Calculated properties

(101)-oriented C1 Si4 surface [I4₁/amd], d_slab = 10.4 Å; BEEF-vdW; density of states within about 0.2 eV of the Fermi level 0.274 states/eV per atom
(001)-oriented Ir6 Mg5 Ti1 surface [Immm], d_slab = 13.0 Å; r2SCAN+D3(BJ); density of states within about 0.2 eV of the Fermi level 0.434 states/eV per atom
(010)-oriented Ag3 Ni2 O6 Pt1 surface [C2/m], d_slab = 13.5 Å; PBEsol; density of states within about 0.2 eV of the Fermi level 0.382 states/eV per atom; spin polarisation near the Fermi level 82.56 %; largest spin moment on one atom 1.253 μB
Ba1 Ge1 Ni1, thin film exposing the (001) face, approximately 8 Å thick, indexed in the ordered unit cell, with Si on the outermost Ge sites; r²SCAN; density of states within about 0.2 eV of the Fermi level 0.737 states/eV per atom
(001)-oriented La2 Mg1 surface [Cmcm], d_slab = 14.3 Å; SCAN+rVV10 (remark: doubtful: the cells may differ in a second way, such as a distortion that only some of them made, so their differences needn't come from the stated change); density of states within about 0.2 eV of the Fermi level 1.137 states/eV per atom
(111)-oriented Ga3 Mg1 surface [Pm-3m], d_slab = 11.9 Å; WC; density of states within about 0.2 eV of the Fermi level 0.370 states/eV per atom
(10-10)-oriented Al1 Pt1 U1 surface [P-62m], d_slab = 5.9 Å; PBEsol; density of states within about 0.2 eV of the Fermi level 2.578 states/eV per atom; spin polarisation near the Fermi level 65.01 %; largest spin moment on one atom 2.301 μB
(10-10)-oriented Cu1 Ge2 Mg3 Sc3 surface [P-62m], d_slab = 6.0 Å; r²SCAN; density of states within about 0.2 eV of the Fermi level 0.494 states/eV per atom